DD-RSH-CAM gives CdZnGeSe4 [I-4] (under uniaxial strain of -2.4% in the [100] direction) a calculated minimum direct band gap of 2.130 eV.
SOGGA11 gives ordered CdBeS1.5Se0.5 [R3m] (under uniaxial strain of -1% in the [1-100] direction) a calculated minimum direct band gap of 1.758 eV.
DFT-HSE06 gives ordered Cd0.5Zn0.5SnAs2 [I-4] a calculated minimum direct band gap of 0.449 eV and a directionally averaged hole effective mass (harmonic mean) of 0.074 mₑ.
DFT-HSE06 gives ordered Rb0.6Na0.4I [Immm] a calculated minimum direct band gap of 4.364 eV.